We ran r²SCAN+rVV10//rev-vdW-DF2 on the reaction Ir(CH2CHCHCH2)(Cp)* + O* → Ir(CH2CHCHCH)(Cp)* + OH* on Ir(100) (remark: the same calculation in rev-vdW-DF2 missed its lab check; the path may rise further; a lower path, on which other bonds change too, may exist; only an estimate, as no saddle converged) and found that its activation barrier from the separately adsorbed reactants is 0.67 eV.
We ran rev-vdW-DF2 on the reaction Ru(acac)2(CO)2* + O* → Ru(acac)(CO)2* + CH3C(O)2CHC(CH3)O* on Ru(10-15) (acac: acetylacetonate) (remark: this method missed its lab check; the barrier may be far too high, as the path may not begin at the reactant's lowest pose; DFT didn't follow the whole path) and found that its activation barrier from the separately adsorbed reactants is 1.64 eV.